DFT results

According to transition-state theory on r²SCAN+rVV10, the reaction Si-H + H2 → Si-H + H2 of one molecule with one Si-H bond in a-Si:H (10% H, H12Si108 cell) (at one representative 1.5 Å bond, attacked Si with bond lengths Si–H 1.50 Å and Si–Si 2.38, 2.39 and 2.41 Å, leaving H bonded to 1 Si) (remark: not checked against measurements; a learned potential made the glass; other bonds change too; some cells of the glass have a lower form; no tunnelling or back reaction) has a log10(r/s⁻¹) for the per-bond rate r at 400 °C and an equilibrium gas pressure of 1 bar of -11.6 and a log10(r/s⁻¹) for the per-bond rate r at 900 °C and an equilibrium gas pressure of 1 bar of -3.7.